DFT results

| formula | space group | system | theory | remark | result |
|---|---|---|---|---|---|
| reaction Ni(dmap)2(g) + 2 SiH3CH3(g) → NiSi2(s) + CH3N(CH3)CH2C(CH3)O(g) + CH3NCH2(g) + HCHO(g) + C2H2(g) + 5 H2(g) + 2 CH3(g) | - | dmap: 1-dimethylamino-2-propoxide | RPBE//rev-vdW-DF2 | this method missed its lab check, putting depositions too far uphill | electronic reaction energy ΔE_r 7.16 eV; reaction Gibbs energy at 200 °C with all gaseous species at partial pressures of 1 bar 0.30 eV; reaction Gibbs energy at 300 °C with all gaseous species at partial pressures of 1 bar -0.90 eV; reaction Gibbs energy at 400 °C with all gaseous species at partial pressures of 1 bar -2.11 eV |
| amorphous InGaZnO4 (cooled at 270 K/ps) | - | H atom (neighbours Zn at 1.79 Å (which has 4 O), Zn at 1.97 Å (4 O), In at 2.30 Å (5 O); nearest O at 2.30 and 2.36 Å) at interstitial H (charge 0; as H on metal; nearest metals Zn at 1.8 Å, Zn at 2.0 Å, In at 2.3 Å, Ga at 2.7 Å and Ga at 3.1 Å) | HSE06 on r2SCAN geometries | a learned potential made the glass; this form is never the stable one in HSE06 | A_iso(¹H) 828 MHz; smallest-magnitude eigenvalue of the ¹H hyperfine matrix 826 MHz; second-strongest principal hyperfine coupling to the hydrogen-1 nucleus 828 MHz; principal ¹H hyperfine coupling constant of greatest magnitude 829 MHz |
| the reaction Al(CH3CH(CH2)CH3)2(acac)* → Al(CH3CH(CH2)CH3)(acac)* + CH3CH(CH2)CH3* on Al/Ni-terminated NiAl(110) | - | acac: acetylacetonate | r2SCAN+rVV10//rev-vdW-DF2 | this method puts whole depositions too far uphill | ΔE_rxn (species adsorbed separately) -0.15 eV |
| a-SiO2 slab with 4.1 surface OH per nm² | - | Hf(NO3)4 adsorbed on a full inhibitor layer of acetic acid (bound by AcOH + OH* → C2H3O2* + H2O; 3.4 per nm²), less one molecule per cell,, 1.45 nm² of surface per supercell | optB88-vdW//r2SCAN+rVV10 | not checked against measurements; one patch of a glass that a learned potential made; the slab has a lower form | E_ads of the molecule (negative = bound) -1.50 eV |
| β-Si3N4(0001) with 6.0 NH2 and 6.0 NH per nm² | - | band of the symmetric C-H stretch of CH3 bonded to N (mixed with the C-H stretch of CH3 bonded to N; 2 modes per cell) at the reacting site after the step N-H* + HfCp(NMe2)3 → N-Hf(C5H5)(NMe2)2* + HNMe2, 1.5 nm² cell | r2SCAN+rVV10 | such values missed their lab check in r2SCAN+rVV10; the product may have lower forms | intensity-weighted band center in the harmonic approximation 2920 cm^-1; 0→1 transition wavenumber (Morse oscillator estimate) 2783 cm^-1; harmonic wavenumber after deuteration (H → D) 2100 cm^-1 |
| electron-impact ion-pair formation from gas-phase SiClBr2I giving SiClBr2⁺ and I⁻ | - | - | PBE0-D3(BJ)//ωB97X-D3(BJ) | not checked against measurements | thermodynamic energy threshold E_thr at 0 K 7.76 eV |
| MoSi2–F–MoSi2 sandwich with C11b-structure (110) leads and 7.1 interlayer atoms per nm² | - | bottom-to-top order, close-packed directions parallel | r2SCAN + Landauer transport | this method missed its lab check on sharp joins of pure metals; an idealized interface; sensitive to the cell, as the crystal has few channels; a lower structure may exist | RA 13.3 fΩ m²; electron reflection coefficient R (mean) 60.0 %; ballistic Landauer conductance per unit area 0.04493 ×10¹⁵ S/m² |
| AlBrCl3 adsorbate on γ-phase TiAl(110) with Al termination | - | - | rev-vdW-DF2 | this method missed its lab check | formation energy w.r.t. Al(s) + HBr(g) + HCl(g) + H2(g) -6.10 eV |
| amorphous oxide with a metal composition of In:Ga:Zn = 1:2:1 | - | Ga atom (bonded to 5 O; to 4 O without the defect; 3.77 Å from the defect) at interstitial H (charge -1; as H on metal; nearest metals Ga at 1.6 Å, Zn at 2.1 Å, Ga at 2.7 Å, Ga at 3.1 Å and Ga at 3.2 Å) | r2SCAN meta-GGA | such values missed their lab check; a learned potential made the glass; usually not the lowest form at this charge; includes a lasting rearrangement of the glass | ⁷¹Ga quadrupolar coupling constant C_Q 14.1 MHz; EFG tensor asymmetry 0.34 |
| the reaction Cu(hfac)2* → Cu(CF3C(O)CC(CF3)O)(hfac)* + H* on Al-terminated θ-CuAl2(001) | - | hfac: hexafluoroacetylacetonate | r2SCAN+rVV10//rev-vdW-DF2 | this method puts whole depositions too far uphill | ΔE_rxn (species adsorbed separately) 0.89 eV |
| freestanding HfO2 membrane with (110) faces and 8 cation layers, derived from the monoclinic P21/c polymorph | - | double-sided H2O adsorption, 2 per side per 38 Å² cell | LDA on r2SCAN+rVV10 geometries | the same calculation in r2SCAN+rVV10 missed its lab check | surface energy γ (mean of both faces, relative to the crystal and free H2O at 0 K) 0.04 J/m^2; mean H2O uptake energy per molecule, relative to the adsorbate-free film (negative if downhill) -1.986 eV |
| amorphous Ga-Zn oxide (Ga:Zn = 1:2) | - | O atom (bonded to 1 Ga and 3 Zn; 3.05 Å from the defect) at interstitial H (charge +1; as a hydroxyl; nearest metals Zn at 2.3 Å, Ga at 2.4 Å, Ga at 2.8 Å, Zn at 3.0 Å and Zn at 3.1 Å) | HSE06 on r2SCAN geometries | such values missed their lab check; a learned potential made the glass; includes a lasting rearrangement of the glass | ¹⁷O NMR quadrupolar coupling parameter C_Q -3.18 MHz |
| gas-phase dissociative electron attachment e⁻ + Se(iPr)Cl → Se(iPr) + Cl⁻ | - | - | ωB97M-V//ωB97X-D3(BJ) | not checked against measurements | thermodynamic energy threshold E_thr at 0 K -0.88 eV |
| gaseous W(O)Me2 | - | name: dimethyloxotungsten | ωB97M-V//ωB97X-D3(BJ) | - | W(5d) character of the attached electron's orbital at the anion's equilibrium geometry 64 %; W(6s) character of the attached electron's orbital at the anion's equilibrium geometry 30 %; root-mean-square orbital radius r_rms of the excess electron (relaxed anion) 1.8 angstrom |
| diamond-cubic Ge | Fd-3m | Os on Ge's site, net spin 0 μB at charge 0 and 1 μB at charge -1 | HISS | this method missed its lab check | (0/−1) charge transition level above the VBM 0.92 eV; (0/−1) charge transition level below the CBM 0.14 eV |
| acetic acid adsorbed on amorphous Al2O3 with 7.2 OH per nm² | - | non-dissociative adsorption, θ = 0.90 nm⁻² | RPA@PBEsol//r2SCAN+rVV10 | not checked against measurements; one small patch, and a learned potential made the glass; the surface is metastable, as it has a lower form | energy of adsorption, negative when adsorption is favorable -1.13 eV |
| gaseous Pd(PMe3)⁺ | - | doublet, cation of: (trimethylphosphine)palladium | ωB97X-D3(BJ) | - | stockholder (Hirshfeld) charge on Pd 0.52 e; Hirshfeld charge on the trimethylphosphine ligand 0.48 e; Pd Hirshfeld spin population 0.80; Hirshfeld spin population on the PMe3 ligand 0.21 |
| gallium mononitride | - | Pd-on-Ga substitution (Pd_Ga), total magnetization (μB): 2 for q = -1, 1 for q = -2 | HSE06 hybrid DFT | such values missed their lab check | E_rel (q = -1, from the q = -2 geometry) 0.54 eV; Huang–Rhys factor in charge state -1, starting from the geometry of charge state -2 12; energy of the effective phonon mode at charge -1, 1D configuration coordinate for the -1/-2 transition 39 meV; E_rel (q = -2, from the q = -1 geometry) 0.53 eV; Huang–Rhys factor in charge state -2, starting from the geometry of charge state -1 12; energy of the effective phonon mode at charge -2, 1D configuration coordinate for the -1/-2 transition 36 meV |
| single gas-phase pair of neutral C and F atoms | - | collision treated classically, repulsive wall only, lowest state found, as a function of relative translational energy | scalar-relativistic MP2 | not checked against measurements | elastic momentum-transfer cross section Q_m at 100 eV 1.17 Å²; elastic momentum-transfer cross section Q_m at 300 eV 0.660 Å²; elastic momentum-transfer cross section Q_m at 1000 eV 0.258 Å²; elastic momentum-transfer cross section Q_m at 3000 eV 0.0853 Å² |
| cristobalite-like GeSe2 | I-42d | Si on Se's site | r2SCAN+rVV10 with HSE06 band edges | a charge may not be stable; such peaks were too low in GaN | PL peak position for radiative hole capture by the -1 charge state 0.96 eV |
| reaction CH3CH2C(a) → CH3CHC(a) + H(a) on PtSi(011), Si termination, b < a < c axis convention | - | - | harmonic transition-state theory on r2SCAN+rVV10//rev-vdW-DF2 | the same calculation in rev-vdW-DF2 missed its lab check on barriers; the surface itself rearranges | log10 of the forward rate constant in s⁻¹ at 200 °C 5.2; log10 of the forward rate constant in s⁻¹ at 300 °C 6.5; log10 of the forward rate constant in s⁻¹ at 400 °C 7.5; base-10 logarithm of the per-site reverse rate constant in s⁻¹ at 300 °C and unit coverages 2.4 |
| amorphous oxide with a metal composition of In:Ga:Zn = 2:1:1 | - | O atom (bonded to 2 Ga and 1 Zn; 3.00 Å from the defect) at an O vacancy (charge 0; the missing O was bonded to 2 In and 1 Ga; nearest metals Ga at 1.6 Å, In at 1.7 Å, In at 2.2 Å, Zn at 3.8 Å and In at 3.9 Å) | r2SCAN meta-GGA | such values missed their lab check; a learned potential made the glass; the sign means little, as η is near 1 | ¹⁷O NMR quadrupolar coupling parameter C_Q 4.74 MHz; EFG tensor asymmetry 0.91 |
| freestanding ZrO2 membrane with (010) faces and 6 cation layers, derived from the monoclinic P21/c polymorph | - | double-sided HCl adsorption, 2 per side per 27 Å² cell | r2SCAN+rVV10 | not checked against measurements | interlayer relaxation between cation layers 1 and 2 relative to the bulk (numbered from the surface, averaged over both faces) -0.2 %; interlayer relaxation between cation layers 2 and 3 relative to the bulk (numbered from the surface, averaged over both faces) 0.3 %; interlayer relaxation between cation layers 3 and 4 relative to the bulk (numbered from the surface, averaged over both faces) -0.1 % |
| Si(111), with one H on each top Si atom | - | etch step (*Si)2SiF2 + HF(g) + H2O(g) → (*Si)SiF3 + *SiH + H2O(g) (HF breaking the Si-Si back bond, with H2O as the proton's relay; once the site has reacted with 1 HF), 1.15 nm² cell | HSE06-D3(BJ)//r2SCAN+rVV10 | not checked against measurements | total adsorption energy of both molecules before reaction, negative if bound -0.71 eV; energy of reaction between the separated reactants and the separated products -1.03 eV; energy of the adsorbed products relative to the separated reactants, before desorption -1.21 eV; E_des of the gaseous product 0.18 eV |
| iPr-dad adsorbed on Ni-terminated δ-Ni2Si(100) (axes b < a < c) | - | iPr-dad: 1,4-diisopropyl-1,4-diazabutadiene | rev-vdW-DF2 | - | change in zero-point vibrational energy (ZPVE) upon adsorption 0.03 eV; net charge of the adsorbed species by Bader analysis -1.18 e; work function shift on adsorption at 1 adsorbate per 1.57 nm² -0.94 eV; largest harmonic frequency of the adsorbed species 3024 cm^-1 |
| interstitial O atom in the vicinity of the a-HfO2/a-InGaZnO4 interface | - | 1.8 Å into the amorphous HfO2 from interface 1, bonded to 3 Hf at charge +2, bonded to 1 Ga + 2 Hf + 1 In at charge -2, Fermi level at the VBM of amorphous InGaZnO4, against O2 molecules | HSE06 hybrid DFT | one site in one model; its depth differs with its charge; not checked against measurements | defect formation energy in charge state -2 4.68 eV |
| first-order saddle point on the gas-phase ligand-exchange pathway from PtCl2(CO)2 + BH3 to PtHCl(CO)2 + BH2Cl | - | via the spin-singlet route | ωB97X-D3(BJ) | - | breaking Pt–Cl bond length 2.44 angstrom; Pt–Cl Mayer BO (bond being broken) 0.48; breaking B–H bond length 1.27 angstrom; B–H Mayer BO (bond being broken) 0.75; r_Pt–H (forming bond) 1.99 angstrom; Mayer bond order of the forming Pt-H bond 0.16 |
| bare Ru(0001) slab | - | surface Ru atom (bonded to 9 Ru, and to S of the adsorbate; 0.1 Å above the adsorbate-free surface's top heavy atom; one of 2 alike) beside intact adsorbed MeSH, adsorbed at a surface density of 0.99 × 10¹⁴ per cm² | r2SCAN+rVV10 | at best metastable, as a reacted form is lower | lower end of the Ru–Ru bond-length range 2.62 angstrom; longest Ru-Ru bond distance 2.76 angstrom; distance from surface Ru to the bonded S atom of the adsorbate 2.31 angstrom |
| amorphous oxide with a metal composition of In:Ga:Zn = 5:1:6 | - | random atom, pristine structure | HSE06 ΔSCF on r2SCAN geometries | not checked against measurements; a learned potential made the glass | average Ga 2p binding energy shift of 8 sites with respect to the Ga average in the defect-free film -0.04 eV; lowest Ga 2p core-level shift among 8 sites, relative to the mean Ga 2p binding energy of the defect-free film -0.21 eV; maximum ΔE_B(Ga 2p) over 8 sites, referenced to the mean for Ga in the defect-free film 0.15 eV; dispersion (1 s.d.) of gallium 2p core-level shifts among 8 sites 0.14 eV; average Ga 2p chemical shift for gallium bonded to 4 O (5 sites, relative to the mean gallium binding energy in the defect-free film) -0.05 eV; average Ga 2p chemical shift for gallium bonded to 5 O (3 sites, relative to the mean gallium binding energy in the defect-free film) -0.02 eV |
| SiClN(CH3)2_ads → SiN(CH3)2_ads + Cl_ads on silicon-terminated Mo5Si3(110) | - | - | harmonic transition-state theory on RPBE//rev-vdW-DF2 | - | log10 of the forward rate constant in s⁻¹ at 200 °C 7.6; log10 of the forward rate constant in s⁻¹ at 300 °C 8.5; log10 of the forward rate constant in s⁻¹ at 400 °C 9.2; base-10 logarithm of the per-site reverse rate constant in s⁻¹ at 300 °C and unit coverages 4.0 |
| carbon | Fd-3m, no. 227 | complex of the C self-interstitial and a H interstitial (C_i–H_i), charge 0, spin 1/2, about Cs symmetry, nucleus: C with 4 C at 1.44 to 1.58 Å, 2.23 Å from the atom with the most spin, mean of 2 alike | HSE06 hybrid DFT | - | A(¹³C) principal value (smallest in magnitude) 55.8 MHz; A(¹³C) principal value (second largest in magnitude) 57.1 MHz; largest-magnitude principal value of the ¹³C hyperfine tensor 74.2 MHz; core polarisation term of the ¹³C isotropic HFCC -4.62 MHz |
| In-Zn-O in the amorphous phase (In:Zn at. ratio 2:1) | - | O atom (bonded to 1 In and 3 Zn; 3.89 Å from the defect) at an O vacancy (charge +2; the missing O was bonded to 1 In and 3 Zn; nearest metals Zn at 2.0 Å, Zn at 2.0 Å, Zn at 2.3 Å, In at 2.7 Å and In at 3.3 Å) | HSE06 on r2SCAN geometries | such values missed their lab check; a learned potential made the glass | ¹⁷O NMR quadrupolar coupling parameter C_Q -1.17 MHz |